Formula	Case	Functional	Remark	Result
free-standing (010) slab of polar orthorhombic (Pca21) ZrO2 with 6 cation layers	c-axis polarization, NH-for-O substitution on both sides of the slab (2 per side, cell area 27 Å²)	one-shot HSE06 on r²SCAN+rVV10 orbitals and geometries	not checked against measurements	surface energy per unit area (mean of both faces, relative to the crystal and free NH3 and H2O at 0 K) 2.8 J/m²; E − E_ref (ref.: bulk monoclinic P21/c with isolated NH3 and H2O at 0 K) 829.5 meV per cation; bulk energy difference ΔE, parent phase minus monoclinic (P21/c) phase 62.4 meV per cation; E_sub per O replaced by NH (referenced to the clean slab, NH3 consumed, H2O formed, negative if favored) 0.839 eV
free-standing (110) slab of monoclinic (P21/c) HfO2 with 8 cation layers	1 O replaced by NH on each surface per 38 Å² cell	LDA on r²SCAN+rVV10 geometries	not checked against measurements	surface energy per unit area (mean of both faces, relative to the crystal and free NH3 and H2O at 0 K) 2.2 J/m²; E − E_ref (ref.: bulk monoclinic P21/c with isolated NH3 and H2O at 0 K) 637.7 meV per cation; E_sub per O replaced by NH (referenced to the clean slab, NH3 consumed, H2O formed, negative if favored) 1.038 eV